First-principles data

Calculations on monoclinic CuCr2S4 in C2/m, no. 12 with PET-OMat-S (machine-learned potential) (remark: not the ground state) yield an energy relative to the I41/amd phase of 90.70 meV atom⁻¹.